According to PBEsol, GeSi₂O₆ (space group C2, no. 5) (under biaxial strain of -1.2% in the (001) plane) has an a-axis length of 8.555 Å, a unit-cell edge length b of 4.860 Å, a c-axis lattice parameter of 5.526 Å, a density ρ of 3.250 g/cm3, a mean NN distance of 1.635 Å and a shortest Ge nearest-neighbour distance of 1.738 Å.
According to rev-vdW-DF2, Ga₃B₃N₅P (space group P3m1, no. 156) has a mean atomic volume of 9.9 Å³/atom.
At the LDA level, zinc tin nitride (ZnSnN₂) (space group P-6m2, no. 187) (same cell size and shape as ZnGeN₂) shows a density of electronic states g(E) within roughly 0.2 eV on either side of the Fermi level of 0.246 states/eV per atom.
Experiment gives VB2 (P6/mmm) a density of 5.066 g/cm³ (hexagonal) and a = 2.998, c = 3.056 Å (C32, V-rich). At the PBE level, AlB2-type vanadium diboride shows a density ρ of 5.094 g/cm3, a mean NN distance of 1.922 Å, an a-axis length of 2.999 Å, a c-axis lattice parameter of 3.037 Å and a V-site bond length averaged over the 12 nearest neighbours of 2.303 Å.